r2SCAN meta-GGA predicts that Bi2Ga2Au3 in C2/m has a Re(ε) at 633 nm of -11 and an ε″(633 nm) of 24.

r²SCAN+rVV10 predicts that Cs2LiErBr6 in R-3m has a basal-plane hole effective mass of 2.1 mₑ and a hole eff. mass (c direction) of 5.3 mₑ.